First-principles data

Sc2Sb2Se3Te3, 2D slab | DFT-PBEsol | nearest-neighbor distance averaged over all atoms 2.755 Å | thickness t measured between outermost atomic centres 6.852 Å | unit-cell edge length a 3.990 Å | b lattice parameter 7.118 Å | average of the 6 shortest interatomic distances from the Sc site 2.819 Å
orthorhombic Zn2SeTe (space group Pmmm) | DFT-PBE | calculated VBM–CBM gap 0.00 eV; vs measured: ZnSe0.5Te0.5 (alloy, F-43m): band gap = 2.3 eV
rhombohedral Ag2Ni3 (space group R-3m) | DFT-PBEsol | mean atomic volume 13.0 Å³/atom
trigonal Cd4SeTe3 (space group P3m1), biaxially strained by -1% in the (0001) plane | bond-order (force field) | mean atomic volume 31.9 Å³/atom